Calculated properties

r²SCAN molecular dynamics predicts that a PKA on the Se sublattice of WSe2 (2H stacking, CN = 3 (W), 150-atom cell, 0 K, cell parameters from r2SCAN+rVV10, launched about 3° from a bond line, towards the bonded atom, 3° off the nearest bond, 46° to c, miss distance 0.1 Å from the W atom 2.5 Å in front, one MD trajectory, 35.7 eV PKA) has a PKA displacement magnitude Δr(t = 6.09 fs) of 0.56 Å, a PKA displacement magnitude Δr(t = 8.71 fs) of 0.78 Å, a PKA displacement magnitude Δr(t = 13.79 fs) of 1.08 Å, a PKA displacement magnitude Δr(t = 20.2 fs) of 1.09 Å, a PKA displacement magnitude Δr(t = 27.2 fs) of 0.84 Å and a PKA displacement magnitude Δr(t = 42.1 fs) of 0.27 Å. r²SCAN molecular dynamics predicts that a PKA on the O sublattice of InGaZnO4 (layered Ga/Zn-ordered structure (b < a < c), PKA bonded to 2 Ga and 2 Zn, 182-atom supercell at 0 K, recoil along [0.73 1 0.09], 38° from aiming at a bonded neighbour, passing 0.5 Å from the O atom 3.2 Å ahead, one trajectory after a 15.7 eV recoil) (remark: may be off, as a trajectory didn't conserve energy well) has a PKA displacement magnitude Δr(t = 28.78 fs) of 2.47 Å, a PKA displacement magnitude Δr(t = 42.28 fs) of 2.54 Å, a PKA displacement magnitude Δr(t = 63.67 fs) of 3.03 Å, a PKA displacement magnitude Δr(t = 95.78 fs) of 3.76 Å, a PKA displacement magnitude Δr(t = 140.77 fs) of 4.00 Å and a PKA displacement magnitude Δr(t = 208.27 fs) of 3.41 Å. r²SCAN molecular dynamics predicts that a PKA on the W sublattice of WS2 (2H stacking, CN = 6 (S), 150-atom cell, 0 K, cell parameters from r2SCAN+rVV10, launched in the [0.69 0.31 -1 -0.51] direction, 31° off the nearest bond, miss distance 1.2 Å from the S atom 2.1 Å in front, one MD trajectory, 17.2 eV PKA) has a PKA displacement magnitude Δr(t = 1057.87 fs) of 2.94 Å.